First-principles data

- MnTeO<sub>3</sub>(001) slab (Pnma): r2SCAN+U cation-site H<sub>2</sub>O adsorption energy -0.61 eV, cation-site CO adsorption energy -0.20 eV, cation-site adsorption energy of CO relative to that of H<sub>2</sub>O 0.41 eV
- NbMo<sub>2</sub>O<sub>6</sub>(110) slab (P4<sub>2</sub>nm): r2SCAN+U (remark: with the H2O split) cation-site H<sub>2</sub>O adsorption energy -1.54 eV, cation-site adsorption energy of H<sub>2</sub>O relative to that of NH<sub>3</sub> 0.06 eV
- V<sub>2</sub>O<sub>3</sub>(111) slab (Ibca): r2SCAN+U (remark: with the H2O split) cation-site H<sub>2</sub>O adsorption energy -1.17 eV, cation-site adsorption energy of H<sub>2</sub>O relative to that of NH<sub>3</sub> -0.05 eV
- CaNiGe2O6 (C2/c), (010) surface: r2SCAN+U cation-site H<sub>2</sub>O adsorption energy -1.09 eV, cation-site CO adsorption energy -0.52 eV, cation-site adsorption energy of CO relative to that of H<sub>2</sub>O 0.56 eV